Within r²SCAN, orthorhombic ZnInGa₆ [Pmm2] is found to have a states at the Fermi level of 0.34 per eV per atom.

orthorhombic Mg₃Rh₂Ga₉ [Immm] was studied in r²SCAN, where its states at the Fermi level equals 0.27 per eV per atom.

Sc3Se [Cmcm] was studied in r²SCAN, where its states at the Fermi level equals 0.68 per eV per atom.

Within r²SCAN+rVV10, cubic Sr₃AlO [Pm3̄m] is found to have a states at the Fermi level of 0.39 per eV per atom.

Within r²SCAN, La [Im-3m] is found to have a states at the Fermi level of 1.46 per eV per atom.

triclinic Mn₂Cu [P1̄] was studied in r²SCAN, where its states at the Fermi level equals 0.36 per eV per atom.

Within r²SCAN, tetragonal SrPdGa₃ [I4mm] is found to have a states at the Fermi level of 0.38 per eV per atom.

Within r²SCAN, La4PdCu3 [Pmm2] is found to have a states at the Fermi level of 0.83 per eV per atom.

tetragonal La₂MnIr₄Ge₃ [P4̄m2] was studied in r²SCAN, where its states at the Fermi level equals 0.56 per eV per atom.

Within r²SCAN, rhombohedral Co₂CrTe₆ [R3] is found to have a states at the Fermi level of 0.62 per eV per atom.

triclinic Mg₅Al [P1] was studied in r²SCAN, where its states at the Fermi level equals 0.39 per eV per atom.

Within r²SCAN, tetragonal ScV₂Pd₉ [P4/mmm] is found to have a states at the Fermi level of 0.52 per eV per atom.

Within r²SCAN+rVV10, monoclinic NiV₂Se₄S₂ [C2/m] is found to have a states at the Fermi level of 0.25 per eV per atom.

Within r²SCAN, monoclinic Ba₈PdIn₂ [C2/m] is found to have a states at the Fermi level of 0.42 per eV per atom.

Within r²SCAN, ErCo3P2 [Pmmn] is found to have a states at the Fermi level of 0.43 per eV per atom.

tetragonal ScCu₅Ga₂ [P4/mmm] was studied in r²SCAN, where its states at the Fermi level equals 0.27 per eV per atom.